First-principles data

Within CCSD(T)//ωB97X-D3(BJ), gas-phase dissociative attachment (e + CoF2(OH) → OH + CoF2⁻) (remark: not checked against measurements; spin-contaminated) is found to have a thermochemical threshold energy at 0 K of 0.35 eV.
Within optB88-vdW//rev-vdW-DF2, a layer of Br(ads) on Si-terminated hex-MoSi2(10-11) (slab cell with a surface area of 1.07 nm²) (remark: not checked against measurements; the surface itself rearranges; may be far too high, as forms that rebuild the surface were set aside) is found to have a mean formation energy per adsorbate (11.2 per nm², against Br2(g)) of -1.13 eV.
Within ωB97M-V/SMD//B3LYP-D4, the third transition state in the aqueous cleavage of the Si-N bond of Si(OSiH3)(NH2)2-NHSiH3 (a cluster model of silicon oxynitride) by H3PO4 (3 further explicit waters, etchant at 1 mol/L, associative path; at this point: Si-O forms) is found to have a Si-N Wiberg bond order (bond to the leaving group) of 0.72, an intrinsic atomic orbital charge on the central Si of 1.76 e, an intrinsic atomic orbital charge on the leaving N of -1.20 e and a Si-O Wiberg bond order (forming bond) of 0.22.
An O atom (in CO2; bonded to C, and to In of the surface) of reacted CO2 (turned into CHO3 (with OH from the slab, on In and Zn)) on amorphous InGaZnO4 with a surface OH density of 6.9 nm⁻² (adsorbate coverage of 0.86 per nm²) was studied in r²SCAN ΔSCF on r²SCAN+rVV10 geometries (remark: not checked against measurements; one small patch, and a learned potential made the glass; the surface is metastable, as it has a lower form; other products may be lower), where its core-level O 1s binding-energy shift (relative to O bonded to C in gaseous CO2) equals -4.43 eV, its initial-state part of the O 1s shift (relative to O bonded to C in gaseous CO2) equals -2.03 eV and its final-state (screening) part of the O 1s shift (relative to O bonded to C in gaseous CO2) equals -2.40 eV.
A C atom (bonded to 3 H and N; one of 8 alike) of intact adsorbed Zr(NMe2)4 on HfO2(-111) (monoclinic, hydroxylated, 2.3 terminal OH nm⁻² + 2.3 bridging OH nm⁻²) (adsorbate coverage of 0.76 per nm²) was studied in r²SCAN on r²SCAN+rVV10 geometries (remark: at best metastable, as a reacted form is lower), where its Bader charge of C (ground state) equals 0.32 e, its Bader charge of C (with the core hole, counting its charge) equals -0.80 e, its adsorbate's gain of Bader electrons with the core hole (which overstates the charge transfer) equals 0.15 and its range of the initial-state C 1s shifts over the like atoms (highest less lowest) equals 0.89 eV.
A surface Ru atom (bonded to 6 Al and 4 Ru, and to N and Si of the adsorbate; 0.2 Å above the adsorbate-free surface's top heavy atom; one of 2 alike) beside intact adsorbed SiH2(NMe2)2 on RuAl(110) (clean surface) (adsorbate coverage of 1.00 per nm²) was studied in PBEsol ΔSCF on r²SCAN+rVV10 geometries (remark: its lab check passed, but had no case like this; its calibration, in a metal, may not carry over; at best metastable, as a reacted form is lower), where its core-level Ru 3d5/2 binding energy (from the Fermi level, calibrated to one measured line) equals 279.01 eV.
HO2⁻-mediated Ge–H bond oxidation of the SiGe model cluster GeH(SiH3)(OH)–H in aqueous solution (3 additional explicit water molecules, 1 M etchant, single-step oxidation, alternative to the lowest pathway found) was studied in DLPNO-CCSD(T)/CBS//B3LYP-D4 plus ωB97M-V/SMD solvation (remark: this method missed its lab check; ωB97M-V's barriers for Ge and SiGe are far above those from measured etch rates), where its Gibbs energy barrier at 25 °C (largest rise from the reactants or any minimum reached first) equals 109.4 kJ/mol.
Within GGA-PBEsol, the Σ11(113)[1-10] symmetric tilt GB in fcc Ag (remark: not checked against measurements) is found to have a work of separation of 2.14 J/m².
An O atom (bonded to 2 In and 2 Zn; 3.22 Å from the defect) at interstitial H (charge -1; as a hydroxyl; nearest metals Zn at 2.5 Å, Zn at 2.5 Å, Zn at 2.7 Å, In at 2.9 Å and Zn at 3.1 Å) in amorphous indium zinc oxide with an atomic In:Zn ratio of 1:2 was studied in r2SCAN meta-GGA (remark: such values missed their lab check; a learned potential made the glass; it may ionize in a larger cell; metals trap two of the electrons, and in HSE06 such forms are almost never as stable as charge +1; includes a lasting rearrangement of the glass), where its quadrupole coupling C_Q of ¹⁷O equals -2.31 MHz and its field-gradient asymmetry η equals 0.71.
A C atom (bonded to 3 H and Al, and to Ru of the surface) of intact adsorbed AlMe3 on Ru(0001), with a quarter layer of O in hcp hollows (2×2) (coverage 0.99 per nm²) was studied in RPBE ΔSCF on r²SCAN+rVV10 geometries (remark: not checked against measurements; partly dissociated, with a bond stretched by over 18%; at best metastable, as a reacted form is lower), where its core-level C 1s binding-energy shift (relative to C bonded to 3 H and Al in gaseous AlMe3, after adding the adsorbate-free surface's work function) equals -0.84 eV.
The reaction Ru(dmbd)(CO)3 → Ru(CO)3* + dmbd* (Ru(dmbd)(CO)3 = tricarbonyl(2,3-dimethylbutadiene)ruthenium) at a full inhibitor layer of butanal (bound by butanal → C4H7O* + ½ H2; 5.6 per nm²), less one molecule per cell, on clean (100)-oriented TiN surface (1.78 nm² surface unit cell, gas-phase pressure of 10 Pa) was studied in transition-state theory on rev-vdW-DF2//r²SCAN+rVV10 (remark: not checked against measurements; from a constrained structure, not a true saddle; its electronic state is in doubt; the inhibitors move aside, over an unknown barrier; with estimated vibrations), where its log10 of the rate constant of the reaction from the adsorbed state in s⁻¹ (250 °C) equals -30.3.
wurtzite-structure GaN with 16.7% of its cation sites occupied by B ((0001) layer biaxially strained by -1%, one quasi-random Ga40B8N48 structure, one polar domain) was studied in GGA-PBEsol (remark: not checked against measurements; functionals disagree widely), where its piezoelectric constant e33 equals -0.15 C/m².